Simulation summary

Task: estimate the DFT (PBE) result for Sr3CaNb2O9 (space group P-3m1).
Answer: lowest optical phonon at the zone centre (negative if imaginary) -157.5 cm⁻¹

Task: estimate the MACE-MPA-0 (machine-learned potential) result for Sn2GeSiSe8 (space group Cmm2).
Answer: lowest optical phonon at the zone centre (negative if imaginary) -74.49 cm⁻¹

Task: estimate the DFT (PBEsol) result for ZnHg4S5 (space group I-4m2).
Answer: lowest optical phonon at the zone centre (negative if imaginary) 21.35 cm⁻¹

Task: estimate the PET-OMAD-S (machine-learned potential) result for trigonal GaAl5N4As2 (space group P3m1).
Answer: lowest optical phonon at the zone centre (negative if imaginary) 48.07 cm⁻¹

Task: estimate the MACE-MPA-0 (machine-learned potential) result for CaInCo2Al8 (space group Cmmm).
Answer: lowest optical phonon at the zone centre (negative if imaginary) 28.28 cm⁻¹

Task: estimate the DFT (PBEsol) result for Ba4GeBr4 (space group P-43m).
Answer: lowest optical phonon at the zone centre (negative if imaginary) 34.43 cm⁻¹

Task: estimate the PET-MAD-S 1.6 (machine-learned potential) result for Ta5NbC3 (space group Cm).
Answer: lowest optical phonon at the zone centre (negative if imaginary) 107.6 cm⁻¹

Task: estimate the PET-OMAD-S (machine-learned potential) result for tetragonal Li2Cu2SeTe (space group P4mm).
Answer: lowest optical phonon at the zone centre (negative if imaginary) 41.69 cm⁻¹

Task: estimate the DFT (PBEsol) result for SnSiC2 (space group P-4m2) (on the lattice of GeSiC2).
Answer: lowest optical phonon at the zone centre (negative if imaginary) 230.3 cm⁻¹, mean electronic relative permittivity 7.865, long-wavelength refractive index (mean over directions) 2.804 and birefringence (extraordinary less ordinary index) 0.035

Q: What does DFT (PBE) give for trigonal ordered Mg0.5Zn0.5O (space group P3m1) (+2.4% uniaxial strain along [0001])?
A: The lowest optical phonon at the zone centre (negative if imaginary) is 126.6 cm⁻¹ and the mean electronic relative permittivity is 3.777.

Task: estimate the Stillinger-Weber (force field) result for trigonal Cd6S5Te (space group P3m1).
Answer: lowest optical phonon at the zone centre (negative if imaginary) 37.90 cm⁻¹

Q: What does GFN1-xTB (tight binding) give for alpha-titanium (space group P63/mmc) (+1.5% biaxial strain in the (0001) plane, other dimensions held)?
A: The lowest optical phonon at the zone centre (negative if imaginary) is 150.8 cm⁻¹.

Task: estimate the PET-OMat-S (machine-learned potential) result for hexagonal Fe2AsI (space group P-6m2).
Answer: lowest optical phonon at the zone centre (negative if imaginary) 62.45 cm⁻¹

Q: What does PET-MAD-S 1.6 (machine-learned potential) give for tetragonal InLiO (space group P4/mmm) (at 5 GPa)?
A: The lowest optical phonon at the zone centre (negative if imaginary) is 144.2 cm⁻¹.

Q: What does SevenNet-l3i5 (machine-learned potential) give for a freestanding sheet of WSeTe (+1.6% biaxial strain in its plane)?
A: The lowest optical phonon at the zone centre (negative if imaginary) is 95.00 cm⁻¹.

Q: What does MACE-MPA-0 (machine-learned potential) give for Sr2HfZrO6 (space group Amm2)?
A: The lowest optical phonon at the zone centre (negative if imaginary) is 18.75 cm⁻¹.